Computed values

[r2SCAN+rVV10] wurtzite ZnO with Al on 8.33% of the cation sites and compensating vacancies on 4.17% of the cation sites, stress-free, one quasi-random Zn42Al4O48 cell, uniform polarization reversal through the layered hexagonal structure: c-axis spontaneous polarization, half the polarization change on switching = 85.1 μC/cm2, mean anion displacement relative to the cations = 1.226 Å, average dynamical charge per anion along the switching path = -2.00 e
[PBEsol] wurtzite-type AlN with yttrium on 25% of the cation sites, filling adjoining basal planes sequentially, stress-free conditions, Al₃₆Y₁₂N₄₈ computational cell, concerted polarization reversal of the whole cell via the layered hexagonal geometry: c-axis spontaneous polarization, half the polarization change on switching = 119.1 μC/cm2